When Pt4S6TeSe (Cm) is calculated with SOGGA (remark: doubtful: it includes the strain energy of another functional's geometry), the mixing enthalpy with respect to Pm Pt2S3Se and Pm Pt2S3Te is 1.577 meV atom⁻¹.